Calculated properties

crystal & space group & functional & elastic Debye temperature [K] \\
\hline
tetragonal In1 La1 Sc1 Zn1 & P4$_2$/mmc, tetragonal & HISS & 243.4 \\
Cd3Zn2Se3S2 & Cm & Stillinger-Weber (force field) & 293.6 \\
rhombohedral Ca2 Ga1 Sr1 Zn8 & R-3m, rhombohedral & PET-OMat-S (machine-learned potential) & 248.9 \\
tetragonal Ge2 O8 Ti1 Zr1 & I-4, tetragonal & GGA-PBEsol & 563.7 \\
orthorhombic Nb4 Ta2 Ti3 & Fmmm, orthorhombic & PET-MAD-S 1.6 (machine-learned potential) & 169.4 \\
tetragonal Br2 Cl2 Cs2 Mg1 & I4/mmm, tetragonal & r²SCAN & 154.1 \\
monoclinic Ge1 Si1 Sn2 & P2$_1$/m, monoclinic & SevenNet-0+D3(BJ) (machine-learned potential) & 173.6 \\
TiCoNi2Si2 & P21/m & GGA-PBEsol & 526.5 \\